DFT results

LaFeAl<sub>11</sub> (space group P-1), Al<sub>i</sub><sup>0</sup> defect, 26-atom cell; HSE06 hybrid DFT; DOS near E<sub>F</sub> (about ±0.4 eV): 0.368 states/eV per atom